| Formula | Symmetry | Case | Functional | Remark | Formation energy [eV] |
|---|---|---|---|---|---|
| TaMoS2Se2 | P-6m2 | point defect V(Se)^0, 24-atom supercell, elemental reference states | LDA | doubtful: it includes the strain energy of another functional's geometry | 2.63 |
| HfZrSe3Te | P3m1 | point defect V(Hf)^0, 24-atom supercell, elemental reference states | rev-vdW-DF2 | - | 4.66 |